TaN in P63/mmc, -1.5% biaxial strain in the (11-20) plane; RPBE; average DOS within approximately ±0.2 eV of the Fermi level 0.160 states/eV per atom; mean Fermi velocity ⟨vF⟩ 4.421 10⁵ m/s
BiGaO2Te in I4mm; MACE-MPA-0 (machine-learned potential); elastic stiffness c11 107.2 GPa; elastic stiffness c12 76.15 GPa; elastic stiffness c13 24.57 GPa; elastic stiffness c33 49.03 GPa; elastic stiffness c44 -2.73 GPa
GeGa2Se2Te2 in I-4m2; DFT-LDA; average DOS within approximately ±0.2 eV of the Fermi level 0.447 states/eV per atom
TaBiSr2O6 in Amm2; HSE06@PBE; calculated lowest direct band-gap energy E_dir 4.796 eV
ordered Mg0.75Zn0.25O in P4/mmm; GGA-PBE; calculated lowest direct band-gap energy E_dir 3.229 eV
niccolite (NiAs); GGA-PBE; lowest zone-center optical phonon frequency (negative if imaginary) 108.4 cm-1
Al2GeSiO7 in Cm; SevenNet-l3i5 (machine-learned potential) (remark: without LO-TO splitting); highest Γ-point phonon frequency 1079 cm-1
zinc-blende TiC; revPBE (remark: doubtful: it includes the strain energy of another functional's geometry); formation energy -0.23 eV per atom; vs observed: TiC (Fm-3m): formation enthalpy -184.5 kJ/mol (298 K)
NiPdGe in Pmn21; optB88-vdW; formation energy -0.25 eV per atom
MoTaN2 in P-6, +3% uniaxial strain along [11-20], other dimensions held; GGA-PBE; calculated energy band gap 0.00 eV
WInO3 in Pm-3m; GGA-PBEsol; average volume per atom 12.4 Å³/atom
4H-ZnS, -1.5% biaxial strain in the (0001) plane; Stillinger-Weber (force field); E(ε) − E(0) 3.401 meV atom⁻¹; mean biaxial stress (tension positive) -2.050 GPa
Ti2GaAl in Pmmm, +1% biaxial strain in the (001) plane; GGA-PBE; length of lattice vector a 2.853 angstrom; b-axis length 4.070 angstrom; lattice constant c 5.587 angstrom; ρ_calc 4.925 g/cm3; mean nearest-neighbor separation 2.791 angstrom; minimum distance from Ga to its nearest neighbors 2.794 angstrom
VWHfC3 in P-3m1, at 15 GPa; PET-MAD-S 1.6 (machine-learned potential); average volume per atom 10.0 Å³/atom
Sb2Se3 in Pnma; PBE+D3(BJ) (remark: doubtful: the k-points may have missed a band edge, or a crossing of bands); effective mass of electrons 0.17 m_e; vs observed: electron mass 2.2 m_e
HfV2CN2 in P3m1; GGA-PBEsol; ρ_calc 9.222 g/cm3; mean nearest-neighbor separation 2.096 angstrom; length of lattice vector a 3.031 angstrom; lattice constant c 7.254 angstrom; average V-site bond length (6 nearest neighbors) 2.087 angstrom
PtSnS4 in P3m1, -0.8% biaxial strain in the (0001) plane; WC (remark: doubtful); mh* (harmonic average over directions) 1.385 m_e
Pb2SiN2Cl2 in C2/m, at 2 GPa; rVV10; average volume per atom 21.0 Å³/atom
HfMoS4, sheet, on the lattice of TiMoS4; GGA-PBE; average DOS within approximately ±0.2 eV of the Fermi level 0.505 states/eV per atom
ordered BaTi0.5Zr0.5O3 in Fm-3m; revPBE; formation energy -3.18 eV per atom
PtRu in R-3m, +0.5% biaxial strain in the (0001) plane; GGA-PBEsol; lowest zone-center optical phonon frequency (negative if imaginary) 122.3 cm-1
VZrMg2S6 in R3; GGA-PBE; ρ_calc 3.186 g/cm3; mean nearest-neighbor separation 2.445 angstrom; length of lattice vector a 6.313 angstrom; lattice constant c 17.36 angstrom; average V-site bond length (6 nearest neighbors) 2.414 angstrom
ordered InP0.25Sb0.75 in P3m1, +1.6% biaxial strain in the (0001) plane, other dimensions held; PET-OMAD-S (machine-learned potential); E(ε) − E(0) 5.193 meV atom⁻¹; mean biaxial stress (tension positive) 1.553 GPa
rhombohedral NiLiO2, +2.4% biaxial strain in the (0001) plane; SevenNet-0 (machine-learned potential); E(ε) − E(0) 7.202 meV atom⁻¹; mean biaxial stress (tension positive) 5.521 GPa